{"formula": "second transition state in the aqueous cleavage of the Si-N bond of Si(OH)3-NH2 (a cluster model of silicon nitride) by acid hydrolysis with H3O⁺", "case": "6 further explicit waters, etchant at 1 mol/L, associative path; at this point: H transfer", "xc": "B3LYP-D4/C-PCM", "length of the Si–N bond to the leaving group [Å]": 1.936, "imaginary frequency (absolute value) [cm⁻¹]": 436}
{"formula": "non-crystalline In-Ga oxide of metal composition In:Ga = 1:2", "case": "Ga atom (bonded to 5 O at 1.85 to 2.03 Å), quenched structure 2, no defects", "xc": "LAK on r²SCAN geometries", "remark": "such values missed their lab check; a learned potential made the glass; the sign means little, as η is near 1", "nuclear quadrupole coupling constant C_Q of ⁷¹Ga [MHz]": 9.3}
{"formula": "reaction Mo((CH3)3CN)2(N(CH3)2)2* → Mo((CH3)3CN)2(CH3NCH2)(N(CH3)2)* + H* on Mo(110) precovered with 24.0 B per nm²", "case": "lateral cell area: 1.75 nm²", "xc": "rev-vdW-DF2", "remark": "this method puts whole depositions too far uphill; the search may have missed a lower arrangement of the layer", "ΔE_rxn (species adsorbed separately) [eV]": -0.40}
{"formula": "MgO", "sg": "Fm-3m", "case": "Bi on Mg's site, charge +1", "xc": "PBEsol", "onsite force constant Φii of the bismuth atom along any direction [eV/Å²]": 21.8}
{"formula": "substitutional B at a Si dangling-bond site back-bonded to three N atoms near the SiO2/Si3N4 interface", "case": "6.8 Å from interface 1 on the amorphous Si3N4 side", "xc": "r²SCAN", "remark": "one site in one model; shallow levels aren't counted", "q(EF = E_VBM), a-Si3N4 [e]": 0.00, "most stable charge state when EF lies at the CBM of a-Si3N4 [e]": -2}
{"formula": "the reaction RuO(CH2CHCHCH2)* → RuO* + CH2CHCHCH2* on Ru(10-11)", "xc": "optB88-vdW//rev-vdW-DF2", "remark": "the same calculation in rev-vdW-DF2 missed its lab check", "reaction barrier measured from the adsorbed reactant [eV]": 0.95}
{"formula": "vacancy-compensated La-doped Hf0.5Zr0.5O2 in the antipolar Pbca structure, 6.25% La on cation sites, 1.56% V_O on O sites", "case": "polar-phase (001) in-plane lattice, ε∥ = +3%, this phase in its lowest-energy epitaxial orientation, single quasirandom Hf15Zr15La2O63 supercell", "xc": "r²SCAN+rVV10", "cell volume normalised by the number of cation sites [Å³]": 34.93, "average biaxial film stress σf (compressive negative) [GPa]": 9.9}
{"formula": "decomposition of adsorbed CHCC(O)CHC to adsorbed CCHCO and adsorbed CHC on the Ir(211) surface", "xc": "rev-vdW-DF2", "remark": "this method missed its lab check", "reaction barrier measured from the adsorbed reactant [eV]": 1.01}
{"formula": "H-terminated Si(110) (apart from the reaction site)", "case": "band of the Si-H stretch of SiH bonded to three Si (2 modes per cell) at the reacting site before the step Cl* + H* → HCl(g) (at two bonded surface atoms (Si-Cl and Ge-H)), A_cell = 1.3 nm²", "xc": "PBEsol", "remark": "not checked against measurements; rough, from few k-points", "in-plane IR intensity per cell (x + y) [km/mol]": 64}
{"formula": "uncovered Pt(111) surface", "case": "reaction SiMe3(NMe2) → SiMe3* + NMe2* (dissociative adsorption), lateral cell area of 1.07 nm²", "xc": "r²SCAN+rVV10", "remark": "its electronic state is in doubt", "Bader charge of the reacting Pt atom at the transition state [e]": 0.20, "Bader charge of the reacting Si atom at the transition state [e]": 2.66, "Bader charge of the reacting N atom at the transition state [e]": -1.05}
{"formula": "polar orthorhombic (Pca21) ZrO2 with Y on 12.5% of the cation sites and compensating vacancies on 3.12% of the O sites, with the dopants filling adjacent cation planes in turn, normal to the polar phase's a axis", "case": "stress-free, Zr28Y4O62 cell, uniform polarization reversal through the tetragonal structure", "xc": "HSE06 on r²SCAN+rVV10 geometries", "remark": "not checked against measurements; the polar phase is strongly distorted; includes an atom's hop to another site", "barrier height for polarization switching [meV per formula unit]": 14.4}
{"formula": "ZrO2 on Al2O3 (both amorphous)", "case": "Al atom (bonded to 3 O at 1.84 to 1.86 Å and 1 Zr at 3.18 Å; 1.6 Å from the defect's centre; 0.2 Å into the amorphous ZrO2 from the interface) at an O vacancy (charge 0; 1.7 Å into the amorphous ZrO2 from the interface) in a stack", "xc": "PBEsol ΔSCF on HSE06 geometries", "remark": "atoms' shifts narrowly missed their lab check; one small model of the interface; the frozen core made Al's shifts 12% off in test molecules", "Al 2p core-level shift relative to the same atom in the defect-free structure [eV]": -1.07, "ΔEB^initial(Al 2p) vs. the same atom without the defect [eV]": -0.42, "final-state contribution to the Al 2p core-level shift relative to the same atom without the defect [eV]": -0.65}
{"formula": "α-cristobalite SiO2(101) with 4.9 NH2 per nm²", "case": "band of the bend of NH bonded to Hf and Si (one mode per cell) at the reacting site after the step N-H* + Hf(NEtMe)4 → N-Hf(NEtMe)3* + HNEtMe, 1.6 nm² cell", "xc": "PBEsol", "remark": "not checked against measurements; one of several forms of this termination; the product may have lower forms; rough, from few k-points", "in-plane IR intensity per cell (x + y) [km/mol]": 160}
{"formula": "amorphous In-Ga-Zn-O (In:Ga:Zn = 4:1:1)", "case": "O atom (bonded to 1 In, 1 Ga and 1 Zn; 2.52 Å from the defect) at interstitial H (charge -1; as H on metal; nearest metals In at 1.9 Å, Zn at 2.0 Å, In at 2.0 Å, Ga at 3.2 Å and In at 3.5 Å)", "xc": "HSE06 on r²SCAN geometries", "remark": "such values missed their lab check; a learned potential made the glass; usually not the lowest form at this charge", "¹⁷O QCC (C_Q) [MHz]": 4.89}
{"formula": "Li2Sb", "sg": "P-62c", "case": "after r2SCAN structural relaxation", "xc": "LAK + Boltzmann transport with a constant mean free path", "remark": "the same calculation in r2SCAN missed its lab check; may not be converged; so anisotropic that a polycrystal's value can lie far from the mean", "effective carrier density derived from the magnitude of the averaged Hall coefficient at 295 K [×10²² cm⁻³]": 0.572, "Hall mobility per nanometre of carrier mean free path (T = 295 K) [cm²/(V s)]": 1.86}
{"formula": "the aqueous cleavage of the Si-N bond of Si(OH)3-NHSiH3 (a cluster model of silicon nitride) by acetic acid", "case": "3 further explicit waters, etchant at 1 mol/L, associative path", "xc": "PBE0-D3(BJ)/SMD//B3LYP-D4", "remark": "this method missed its lab check; the change with temperature is unreliable; ωB97M-V's Si-N barriers are far below those from measured etch rates", "log10 k (Eyring, per bond, k in s⁻¹, 80 °C, 1 M etchant)": 4.4}
{"formula": "glassy Hf2Si2O5N2", "case": "reaction Si-O + HF → Si-F + H-O of one molecule with one Si-O bond, at one 1.64 Å bond picked for a low transition state and for a low product, with the attacked Si bonded to 3 O and 1 N, and the leaving O to 1 Si and 2 Hf at angles of 90° and 138° to the bond, at the transition state", "xc": "r²SCAN+rVV10", "remark": "a learned potential made the glass; other bonds change too; the attacked bond doesn't fully break", "r(Si_attacked–O_leaving) [Å]": 1.67, "Si–F_mol distance at the attacked Si [Å]": 2.75, "internuclear distance r from the transferred H to the F of the attacking molecule [Å]": 1.07, "internuclear distance r from the migrating H to the leaving-group O [Å]": 1.35}
{"formula": "cubic gallium monophosphide", "case": "interstitial magnesium, defects of charge +2, ignoring scattering from mobile carriers", "xc": "PBEsol (partly with r²SCAN force constants) + T-matrix and Boltzmann transport", "remark": "the same calculation in r2SCAN missed its lab check on dopants that give free carriers; the defect's scattering is probably a little low", "n_defect for a 10% reduction in κL at room temperature [per cm³]": 9.1e+18, "n_defect for a 50% reduction in κL at room temperature [per cm³]": 1.4e+20}
{"formula": "glassy AlN", "case": "reaction Al-N + HF → Al-F + H-N of one molecule with one Al-N bond, at one 1.9 Å bond picked as typical, with the attacked Al bonded to 4 N, and the leaving N to 4 Al at angles of 112°, 116° and 121° to the bond, in the product", "xc": "r²SCAN+rVV10", "remark": "a learned potential made the glass; other bonds change too; the molecule falls apart with no barrier; the attacked bond doesn't fully break", "r(Al_attacked–N_leaving) [Å]": 2.10, "Al–F_mol distance at the attacked Al [Å]": 2.25, "internuclear distance r from the transferred H to the F of the attacking molecule [Å]": 2.80, "internuclear distance r from the migrating H to the leaving-group N [Å]": 1.04}
{"formula": "octafluorocyclobutane adsorbed on bare α-Al2O3(0001)", "case": "not dissociated, surface concentration 0.73E14 cm-2", "xc": "r²SCAN+rVV10", "shortest bond length between an F atom of the adsorbate and an Al atom of the surface [Å]": 2.06, "largest change in carbon-fluorine bond length on adsorption [Å]": 0.044}
{"formula": "elementary step Al(CH2CHCH2)(CH3)* → Al(CH2CHCH2)* + CH3* on RhAl(110) with mixed Al/Rh termination", "xc": "harmonic transition-state theory on optB88-vdW//rev-vdW-DF2", "remark": "the same calculation in rev-vdW-DF2 missed its lab check on barriers", "log10 k_fwd (s⁻¹) at 200 °C": 4.8, "log10 k_fwd (s⁻¹) at 300 °C": 6.4, "log10 k_fwd (s⁻¹) at 400 °C": 7.5, "log10 of the reverse reaction rate per site in s⁻¹ at unit coverages and 300 °C": 9.5}
{"formula": "interstitial O at the coincidence interface of B20 CoSi(001) with Ta-terminated WC-type TaN(0001)", "case": "areal solute density 1/1.54 nm⁻², commensurate 8:21 surface cells, θ = 0°, ε(TaN) = -0.5%, -1.5%", "xc": "PBEsol", "remark": "the same calculation in r2SCAN missed its lab check; an idealized interface, with no sites tried inside the TaN; the interface was relaxed in a higher electronic state; the conductor would break within itself first", "change in ideal work of separation per segregant atom, Rice-Wang thermodynamic model, segregant on the TaN fracture surface (negative if embrittling) [eV]": -2.90}
{"formula": "hydrolytic cleavage of the gallium–phosphorus bond of the GaP model compound Ga(OH)2(H2O)-PH2 by H3O⁺ in aqueous acid", "case": "with 4 extra water molecules treated explicitly, 1 mol L⁻¹ etchant, via hydrolysis", "xc": "ωB97M-V/C-PCM//B3LYP-D4", "remark": "this method missed its lab check; in ωB97M-V/SMD it lies below a neighboring minimum, so is no barrier from that side; includes the metal's uptake of water; the metal may hold too few waters", "G(TS2) − G(separated reactants) for the Ga–P bond-breaking step at 25 °C [kJ/mol]": -20.1}
{"formula": "gaseous FeF3", "xc": "PBE0-D3(BJ)", "electric dipole moment [D]": 0.00, "E_HOMO [eV]": -10.47, "calculated ε_LUMO − ε_HOMO [eV]": 5.29, "ZPE [kJ/mol]": 15.6, "standard molar entropy S°_m(298 K) [J/(mol K)]": 312, "harmonic frequency of the mode with the highest IR intensity [cm⁻¹]": 746}